First-principles data

* rhombohedral LaYSbTe (R3m): r²SCAN+rVV10 E_form -1.63 eV per atom